With ωB97M-V/SMD//B3LYP-D4, we obtain for Zn-Te bond breaking by HF(aq) in ZnTe modeled as a Zn(OH)(H2O)2-TeH cluster (explicit solvation by 3 further H2O, 1 mol dm⁻³ etchant, mechanism in which the metal first coordinates the new ligand) (remark: this method missed its lab check; a structure keeps a stray imaginary mode; includes the metal's uptake of water; the metal may hold too few waters) a Gibbs energy of the second transition state relative to the separated reactants (Zn-Te breaks, 25 °C) of 6.9 kJ/mol.